DFT results

Compound, Space group, Case, Method, Remark, Result
indium(III) arsenide, F4̄3m, "[111] tensile test at a constant confining pressure of 8 GPa, other stresses relaxed, stress and strain measured from the hydrostatically compressed state", r²SCAN, -, "transverse strain (perpendicular to the load and to [1-10], at 30% tensile strain) -8.3 %"
SrO-ended tetragonal SrTiO₃(001) after HCl adsorption at 7.4 per nm² on the bare surface, -, lateral cell area of 1.21 nm², rev-vdW-DF2//r²SCAN+rVV10, "a rebuilt layer, which a real surface needn't reach", shift of the vacuum level from the unmodified surface (against the potential deep in the slab) 2.77 eV